Simulation summary

Crystal	System	Method	Remark	Contribution of the assigned motion to the band [%]
(101) surface of α-cristobalite SiO2 with 4.9 Q³ silanols/nm²	band of the bend of OH bonded to Si (mixed with the Si-O stretch of OH bonded to Si; one mode per cell) at the reacting site before the step O-MoCl4* + SiH4 → O-MoHCl3* + SiH3Cl (earlier: MoCl5 binds at O-H and loses Cl as HCl), simulation cell of 1.6 nm²	r²SCAN+rVV10	-	49
(2×2)-O/Ru(0001), 0.25 ML in hcp hollow sites	band of the torsion of CH3 bonded to N (4 modes per cell) at the reacting site after the step Ti(NMe2)4 → Ti(NMe2)3* + NMe2*, simulation cell of 1.0 nm²	r²SCAN+rVV10	the product may have lower forms	37
bare Mo(110)	band of the bend of CH bonded to two C and two Mo (mixed with the C-C stretch of C bonded to three C and Mo; one mode per cell) at the reacting site after the step Pt(MeCp)Me3 → Pt(MeCp)Me2* + Me*, 1.1 nm² cell	r²SCAN+rVV10	other bonds also changed, which the equation doesn't show; the product may have lower forms	50
pristine Ir(111) slab	band of the bend of CH bonded to two C and Ir (mixed with the C-C stretch of CH bonded to two C and Ir; the 2nd highest in wavenumber of 5 such; 2 modes per cell) at the reacting site before the step C5H5* + H* → CpH (earlier: CpH dissociates at a bond to H), simulation cell of 1.0 nm²	r²SCAN+rVV10	-	76
pristine β-Si3N4(0001)	band of the rock of CH3 bonded to C (mixed with the rock of CH3 bonded to N; rock of CH2 bonded to C and N; the highest in wavenumber of 3 such; 2 modes per cell) at the reacting site after the step Hf(NEtMe)4 → Hf(NEtMe)3* + NEtMe*, simulation cell of 1.5 nm²	r²SCAN+rVV10	the product may have lower forms	25
pristine Ta(110) slab	band of the bend of CH bonded to two C and Ru (the 5th highest in wavenumber of 6 such; 2 modes per cell) at the reacting site after the step RuCp2 → Ru(C5H5)* + C5H5*, simulation cell of 1.2 nm²	r²SCAN+rVV10	the product may have lower forms	75
pristine Cu(111) slab	band of the rock of CH3 bonded to C (mixed with the C-C stretch of CH3 bonded to C; one mode per cell) at the reacting site after the step EtSH → SEt* + H* (EtSH dissociates at a bond to H), simulation cell of 0.9 nm²	r²SCAN+rVV10	the product may have lower forms	46
hydroxylated monoclinic HfO2(-111), with 2.3 terminal OH and 2.3 bridging OH per nm²	band of the symmetric Ga-C stretch of CH2 bonded to C and Ga (2 modes per cell) at the reacting site after the step O-H* + GaEt3 → O-GaEt2* + C2H6, 1.3 nm² cell	r²SCAN+rVV10	the product may have lower forms; less sure, as it couples to atoms that were held	41
NH2/H-terminated AlN(10-10) (one NH2 on each surface Al, one H on each surface N)	band of the rock of NH2 bonded to Al (mixed with the Al-N stretch of NH2 bonded to Al; 4 modes per cell) at the reacting site after the step N-H* + N-Hf(NH2)3* → (N)2Hf(NH2)2* + NH3 (earlier: HfCl4 binds at N-H and loses Cl as HCl, then NH3 replaces the grafted group's Cl with NH2, releasing HCl (three times)), simulation cell of 0.9 nm²	r²SCAN+rVV10	the product may have lower forms	34
clean p(2×2)-reconstructed Ge(100) surface with asymmetric dimers	band of the skeletal bend at N bonded to two C and Ge (mixed with the skeletal bend at Ge bonded to three Ge and N; one mode per cell) at the reacting site after the step Hf(NEtMe)4 → Hf(NEtMe)3* + NEtMe*, simulation cell of 1.3 nm²	r²SCAN+rVV10	the product may have lower forms	35
(0001)-oriented α-Al2O3 with a hydroxylated surface (15.3 bridging OH sites/nm²)	band of the Al-O stretch of OH bonded to two Al (one mode per cell) at the reacting site after the step O-SiMe3* + AlMe3 → O-AlMe2* + SiMe4 (earlier: SiMe3(NMe2) binds at O-H and loses NMe2 as HNMe2), simulation cell of 1.4 nm²	r²SCAN+rVV10	the product may have lower forms; less sure, as it couples to atoms that were held	57
amorphous InGaZnO4 with 6.9 OH per nm²	band of the Ga-O stretch of O bonded to two Ga and two Zn (one mode per cell) at the reacting site before the step O-H* + O-ZnEt* → (O)2Zn* + C2H6 (earlier: ZnEt2 binds at O-H and loses Et as C2H6), 1.2 nm² cell	r²SCAN+rVV10	one small patch, and a learned potential made the glass; less sure, as it couples to atoms that were held	64